First-principles data

Compound, Functional, Remark, Diffusion barrier of interstitial O along [1-10] [eV], Diffusion barrier of interstitial O along [11-1] [eV]
O diffusion in fcc Ir along the Σ3 (112) symmetric tilt grain boundary with tilt axis [1-10], RPBE, the same calculation in r2SCAN missed its lab check, 1.01, 1.66